Within HSE06@PBE, K2SrSnBr6 (P4/m) (at 4 GPa) is found to have a calculated minimum direct band gap of 2.004 eV.

Within GW (G0W0@PBE), calcium metastannate (CaSnO$_3$) (No. 38) is found to have a calculated minimum direct band gap of 4.329 eV.

Within rev-vdW-DF2, rhenium nitride tetrachloride (ReNCl$_4$) (No. 79) (ε_[001] = +0.8%, uniaxial) is found to have a calculated minimum direct band gap of 1.083 eV.

Within HSE06@PBE, NaHZnSiO4 (P212121) (+2.25% biaxial strain in the (100) plane) is found to have a calculated minimum direct band gap of 5.370 eV.

ordered ZnSe$_{0.5}$Te$_{0.5}$ (No. 160) was studied in RPBE, where its calculated minimum direct band gap equals 0.558 eV. Experiment gives ZnSe0.5Te0.5 (alloy, F-43m) a band gap of 2.12 eV.

CdZnW2O8 (P2) was studied in DFT (PBE), where its calculated minimum direct band gap equals 2.955 eV.

Within r2SCAN+rVV10, PbGeAs$_2$ (No. 160) (remark: doubtful: the gap is so narrow that the bands may be crossed or inverted) is found to have a calculated minimum direct band gap of 0.056 eV.

Within DFT-LDA, InGaSeTe (No. 160) (+1.5% isotropic strain within the (0001) plane) (remark: doubtful: the gap is so narrow that the bands may be crossed or inverted) is found to have a calculated minimum direct band gap of 0.183 eV.